Task: estimate the DFT (PBEsol) result for LaCd3Al2 in P6/mmm.
Answer: near-Fermi-level density of states (DOS, window half-width ≈ 0.2 eV) 0.549 states/eV per atom, arithmetic mean of the Voigt and Reuss shear moduli 32.86 GPa, Young's modulus E in the Hill approximation 84.63 GPa, elastic stiffness coefficient c11 105.8 GPa, elastic stiffness coefficient c12 45.39 GPa and elastic stiffness coefficient c13 43.10 GPa

Q: What does MN15 give for stannite Cu2HgGeTe4?
A: The V/N is 28.5 Å3/atom.

Task: estimate the HSE12+SOC result for ordered SrMgAuSi1.5Ge0.5 in No. 5.
Answer: calculated VBM–CBM gap 0.00 eV

Task: estimate the PBEsol+D4 result for RbMgH2F in No. 123 (uniaxial strain ε = +1.5% along [110]) (remark: without LO-TO splitting).
Answer: highest optical phonon frequency at Γ 1085 cm⁻¹

Task: estimate the hybrid DFT (HSE06) result for Cs2PtP2 in No. 63.
Answer: calculated VBM–CBM gap 1.66 eV

Task: estimate the rev-vdW-DF2 result for 2H-WS2 in P63/mmc (+2.25% shear strain between [11-20] and [0001]).
Answer: energy relative to the unstrained structure 0.461 meV per atom and stress in shear 0.355 GPa

Q: What does AM05+U give for CdHgS2 in R3m (remark: doubtful: the gap is so narrow that the bands may be crossed or inverted)?
A: The calculated smallest direct gap is 0.124 eV.

Q: What does DFT (r2SCAN) give for wurtzite magnesium telluride in No. 186?
A: The bulk modulus K is 38 GPa.